DFT results

## Ag2CuSn in #6
SevenNet-0 (machine-learned potential) results
lowest zone-centre optic mode frequency (negative when imaginary): 42.49 cm-1

## Ga2AlP3 in I-4m2
GFN1-xTB (tight binding) results
lowest zone-centre optic mode frequency (negative when imaginary): 87.39 cm-1

## ordered Mg0.5Zn0.5O in #160, +1.2% biaxial strain parallel to (0001)
GGA-PBEsol results
lowest zone-centre optic mode frequency (negative when imaginary): 119.8 cm-1
average high-frequency dielectric constant: 3.949
n_avg (long-wavelength limit, mean over directions): 1.987
birefringence (n_e − n_o): -0.051

## delta′-niobium mononitride in #194, +2.4% [0001] uniaxial strain
GGA-PBE results
lowest zone-centre optic mode frequency (negative when imaginary): 164.7 cm-1